Task: estimate the r²SCAN+D3(BJ) result for a two-dimensional crystal of Er1 I1 Se1 in Pmmn (1-layer) (remark: not the ground state).
Answer: net moment 1.00 μB/atom

Task: estimate the TM result for Al_Si in Fe2 Ge1 Si1 in P4/mmm (1/8 substitution) (remark: doubtful: it includes the strain energy of another functional's geometry).
Answer: substitution energy -0.01 eV